r²SCAN gives HgZn2MgTe4 [No. 82] a computed lowest direct bandgap of 1.306 eV.

HISS gives ZrTa2SiC4 [P3m1] a lowest optical phonon frequency at Γ (imaginary shown as negative) of 68.95 cm⁻¹.